Simulation summary

Compound & System & Method & Remark & Rice-Wang embrittlement energy per solute atom, signed negative for embrittlers and positive for cohesion enhancers, solute at its lowest-energy site on either fracture surface [eV] \\
\hline
Cl solute atom in the Σ9 (221)/[11̄0] symmetric tilt GB of face-centred cubic Cu & 0.77 nm² per solute atom & DFT (PBEsol) & only its sign in r2SCAN was checked against measurements & -3.14 \\
N atom in an interstitial site at the Σ5 (310) symmetric tilt grain boundary with tilt axis [001] in fluorite NiSi₂ & 0.92 nm² per solute atom & RPBE & not checked against measurements; the fracture surfaces are metastable; the cut leaves faces that lie above the crystal's plain ones & -0.58 \\